| Crystal | Space group | System | Functional | Remark | E_vac − EF [eV] |
|---|---|---|---|---|---|
| Au1 Mg1 Sb1 | - | (110) film, ~11 Å thick, indexed on the ordered crystal's axes, outermost Mg replaced by Cd | vdW-DF2 | - | 4.48 |
| Ni5CuAl4 | P4/mmm | (101) surface, 11.3 Å film | optPBE-vdW | - | 4.44 |
| ZrIrP | Pnma | (100) surface, 6.5 Å film | r²SCAN | - | 4.54 |
| TaRhCoZn | I-4m2 | (100) surface, 8.0 Å film | r²SCAN | - | 4.63 |
| Ge1 Ni3 Pd1 Si1 | P3m1 | (11-20) face, 5.9 Å thick film | r²SCAN | - | 4.80 |
| Sc3 Te4 | C2/m | (1 1 0) face, 3.9 Å thick film | r²SCAN | - | 3.98 |
| Ta3Nb2Au | P4/mmm | (101) surface, 12.6 Å film | r²SCAN | - | 3.59 |
| ZrTiNb2N4 | P3m1 | (11-20) surface, 7.5 Å film | r2SCAN+D3(BJ)-ATM | - | 3.79 |
| Cr1 N5 Nb2 Ta2 | I4mm | (1 1 0) face, 6.5 Å thick film | HSE06 | not the ground state; doubtful: this k-mesh is coarse for a metal | 2.64 |
| Mn1 Sn2 Te4 | C2/m | (1 0 0) face, 13.5 Å thick film | r²SCAN | - | 4.64 |
| Bi1 Pd4 Pt4 | I4/mmm | (1 0 0) face, 16.9 Å thick film | GGA-PBEsol | - | 4.94 |
| Bi2 Cu1 U1 | P4/nmm | (1 0 0) face, 6.8 Å thick film | mTASK | not the ground state | 3.47 |